In experiments on SiC (4H, P63mc), the band gap is 3.23 eV (approximate). At the hybrid DFT (HSE06) level, SiC (No. 164) shows a theoretical bandgap of 1.11 eV.

At the r²SCAN+U ΔSCF, scaled to measurement level, BaSr₂AlO₄F (No. 140) shows an estimated energy of the first Ce³⁺ 4f–5d absorption band of 3.39 eV.

At the DD-RSH-CAM with spin-orbit coupling level, CuAlTeS (No. 9) shows a theoretical DD-RSH-CAM E_g(min. direct) − E_g(fundamental) of 0.01 eV.

According to r²SCANh, ZnBeS2 (R3m) has a theoretical min. direct gap of 4.53 eV, a density ρ of 3.39 g/cm³ and a ΔE vs. competing phases of 54 meV per atom.

At the DFT (r2SCAN) level, Ag₃CuS₃ (No. 11) shows a largest local moment of 0.21 μB, a μ_0M of 0.00 T, a modulus of the electron spin polarization P(E_F) of 0.00 % and an energy advantage of parallel spin alignment over the best alternative arrangement of -16 meV per magnetic atom.

According to DFT (r2SCAN), ZnSc₂Ga₂O₇ (No. 187) has a formation energy from the elements of -2.74 eV atom⁻¹.

According to DFT (r2SCAN), HfTi₃N₄ (No. 221) has a net magnetic moment μ of 0.00 Bohr magnetons per atom.

According to r²SCAN+rVV10, the (011) surface of As4S3 (Pnma) has a γ_surf of 0.14 J/m².

At the DFT (r2SCAN) level, ZnAl3SnN5 (I-4) shows a density ρ of 4.81 g/cm³, a ΔE vs. competing phases of 62 meV per atom and a cohesive energy E_c of 4.90 eV atom⁻¹.

At the learned potential, on a structure that it relaxed and DFT didn't level, a TaNbS₃(0001) slab (No. 182) (slab: large) shows a MLIP adsorption energy of H (MLIP-relaxed structure, no DFT relaxation) of -0.72 eV, a MLIP adsorption energy of N (MLIP-relaxed structure, no DFT relaxation) of -1.01 eV and an adsorption energy of H relative to that of N from a machine-learned potential, on a structure relaxed with that potential rather than DFT of 0.29 eV.

According to DFT (r2SCAN), Sc4Ir5Ga (P4/mmm) has a mean atomic volume of 16.0 Å^3/atom.

According to DFT (r2SCAN), a neutral aluminum-site vacancy (V_Al) in Ti₄AlC₃ (No. 194) has a vacancy-induced Δμ_tot of 0.00 μB.

At the HSE06+D3 level, Ge3Se5F2 (P21) shows a formation energy from the elements of -0.82 eV atom⁻¹.

At the DFT (r2SCAN) level, Ti₃W₄C₇ (No. 166) shows a bulk modulus B_0 of 342 GPa.

At the DFT (r2SCAN) level, Pb2Sc14N10S3 (P-6m2) shows a density ρ of 5.20 g/cm³ and a ΔE vs. competing phases of 41 meV per atom.

According to r²SCAN+U, Ni3MnO5 (C2/m) (remark: the magnetic order is undecided) has a largest local moment of 2.72 μB, a μ_0M of 0.39 T and an energy advantage of parallel spin alignment over the best alternative arrangement of -59 meV per magnetic atom.

At the the study of adsorption in BEEF-vdW (on RPBE's structures) level, a TaPd₂₄Cu₂Zn₁₀Al₁₁(112̄0) slab (No. 164) (slab: large) shows a BEEF-vdW ensemble uncertainty in the H adsorption energy of 0.15 eV, a BEEF-vdW ensemble uncertainty in the N adsorption energy of 0.27 eV and a BEEF-vdW ensemble uncertainty in the adsorption energy difference between H and N of 0.25 eV.

According to DFT (r2SCAN), Hf8HgZn2C6Bi (P21/m) has a formation energy from the elements of -0.81 eV atom⁻¹.

At the r²SCAN+rVV10 level, Sr₄LaAsSe₄ (No. 139) shows a formation energy from the elements of -2.26 eV atom⁻¹.

At the DFT (r2SCAN) level, the (01-12) surface of Ti3N (R-3c) shows a WF of 3.88 eV.

According to r²SCAN+U, LiSm₂FeO₆ (No. 14) has a mean atomic volume of 10.9 Å^3/atom.

At the DFT (r2SCAN) level, the (110) surface of Ba3ZnO4 (Cmm2) shows a γ_surf of 0.78 J/m².

According to DFT (r2SCAN), LaTh₃Al₈ (No. 63) has a formation energy from the elements of -0.46 eV atom⁻¹.

According to DFT-PBEsol, Ta₄C₃N (No. 221) has a formation energy from the elements of -0.78 eV atom⁻¹.